Calculated properties

| formula | theory | distance to the nearest Ir atom (at its lowest site) [Å] | height above the clean surface's outermost atom (at its lowest site) [Å] | Bader charge (at its lowest site) [e] | magnitude of its Hirshfeld spin moment (at its lowest site) [μB] | energy in the hcp hollow less that in the fcc hollow [eV] |
|---|---|---|---|---|---|---|
| single titanium adatom on iridium (111) subjected to 3% in-plane biaxial compression | r²SCAN+rVV10 | 2.37 | 1.88 | 1.34 | 0.00 | -0.172 |